Simulation summary

## AcCuSb$_2$ in I4/mmm
GGA-PBEsol results
crystal density: 8.61 g/cm³
electronic density of states at the Fermi level N(E$_F$): 0.31 per eV per atom

## LiAlSi$_2$N$_4$ in I$\bar{4}$
r²SCAN results
E$_f$: -1.4 eV per atom

## Bi3(TeO6)(BO3) in P63, (11-20) surface
HSE06, with the vacuum from r2SCAN results
IP (HSE06, most stable facet): 6.78 eV
EA (HSE06): 2.76 eV

## Mn$_4$Sb$_2$O$_9$ in P3c1
r2SCAN+U results
cell volume per atom: 12 Å³ per atom